Simulation summary

Calculations on a gain peak (mostly the Si-H stretch of SiH bonded to three Si; the lower in wavenumber of 2 such) in the infrared difference spectrum (after less before, reacting groups only, field normal to the surface, 20 cm-1 line width) of the step Si-H* + SiMe3(NMe2) → Si-SiMe3* + HNMe2 on Si(110), with one H on each top Si atom (1.3 nm² cell) with r2SCAN+rVV10 (remark: not checked against measurements; the product may have lower forms) yield an IR intensity gained per cell (single-line equivalent at equal height) of 5.4 km/mol.